Computed values

Compound; Symmetry; Theory; Reflectance at 450 nm [%]; Reflectance at 550 nm [%]; Reflectance at 633 nm [%]; Reflectance at 650 nm [%]
IrW; P4/mmm, no. 123; r²SCAN; 60; 55; 58; 58
PtPd3Y2Si4; P-4m2, no. 115; r²SCAN; 41; 53; 51; 51
NbYB4; Immm, no. 71; r²SCAN; 45; 51; 52; 53
Zn4Ni2Sr3; C2/m, no. 12; r²SCAN; 58; 60; 61; 61
Cu3NiY; Cmcm, no. 63; r²SCAN; 53; 55; 58; 59
InCu2Pd6; C2/m, no. 12; r²SCAN; 60; 64; 66; 67
Am2O2Se; P-3m1, no. 164; r²SCAN; 20; 14; 8; 6
Ta2WCr; P4/mmm; r²SCAN; 51; 50; 52; 53